| formula | space group | theory | result |
|---|---|---|---|
| Ba2ScO3F | P4/nmm | r2SCAN meta-GGA | Vzz(Sc) 4.84 ×10²¹ V/m²; EFG asymmetry (Sc) 0.00; absolute value of eQV_zz/h at the scandium nucleus 25.8 MHz; Sc NQR frequency ν_NQR (highest line) 5.52 MHz; Vzz(F) 0.23 ×10²¹ V/m²; EFG asymmetry (F) 0.00 |
| Ag4Au8In | Pmm2 | r2SCAN meta-GGA | ħω_p (intraband, unscreened) 6.63 eV; lowest principal unscreened plasma frequency 5.62 eV; plasmonic figure of merit −ε′/ε″ at 633 nm 2.9; solar energy absorption of an opaque layer 20 %; luminous transmittance of a 10 nm thick film 49 %; width of the hyperbolic frequency range 0.00 eV |